At the r2SCAN+rVV10 level, Sr₃Pr₂UP₆ (C2/m, #12) shows a mean Bader charge on strontium atoms of 1.43 e, a mean Bader charge on praseodymium atoms of 1.74 e, a mean Bader charge on uranium atoms of 1.85 e and a mean Bader charge on phosphorus atoms of -1.60 e.
At the r2SCAN+rVV10 shifted to the HSE06 gap level, EuSnI₄ (P2/m, #10) shows a real part of the refractive index for E ∥ a at 589 nm of 2.17, a n (E ∥ c, λ = 589 nm) of 2.24 and a refractive index along the b axis at 589 nm of 2.27.
At the HSE06 level, AuInTe (P3m1, #156) shows a calculated band gap including spin-orbit coupling of 0.00 eV.
According to HSE06, Cs₃Ru₂Cl₉ (P6₃/mmc, #194) has a calculated direct band gap of 1.88 eV and a calculated band gap including spin-orbit coupling of 1.82 eV.
At the r2SCAN level, Sr2GaOsO6 (Fm-3m) shows an electron density-of-states effective mass of 2.5 m₀, a N_C (300 K) of 1e+20 cm⁻³, an energy of the next same-spin conduction band above the lowest conduction band of 0.42 eV, a hole eff. mass of 1.6 m₀, a hole DOS effective mass of 2.9 m₀ and a VB effective density of states at room temperature of 1.2e+20 cm⁻³.
At the r2SCAN+rVV10 level, BiPd₂Te₂ (P6₃/mmc, #194) shows a density of states at the Fermi energy including spin-orbit interaction of 0.49 per eV per atom.
At the r2SCAN level, Ca₅Pd₆Ge₆ (Im-3m, #229) shows a ΔE_f of -0.8 eV/atom.
According to r2SCAN+rVV10, BaZnSnS₄ (Fdd2, #43) has a 5p orbital population per Sn atom (occupied states) of 2.0, a 3p orbital population per S atom (occupied states) of 5.0 and a mean energy of the filled sulfur 3p states measured from the valence band edge of -1.70 eV.